amorphous SiO₂ surface with an OH density of 4.1 nm⁻², Mo(CO)6 adsorbed on a full inhibitor layer of 1,2,4-triazole (bound by triazole + OH* → C2H2N3* + H2O; 3.4 per nm²), less one molecule per cell,, 1.45 nm² of surface per supercell; transition-state theory on HSE06-D3(BJ)//r2SCAN+rVV10 (remark: not checked against measurements; one patch of a glass that a learned potential made; the slab has a lower form; with estimated vibrations); Arrhenius activation energy of molecular desorption at 250 °C 0.62 eV; log10 of the molecular desorption rate constant in s⁻¹ at 150 °C 9.0; log10 of the molecular desorption rate constant in s⁻¹ at 250 °C 10.5; log10 of the molecular desorption rate constant in s⁻¹ at 350 °C 11.4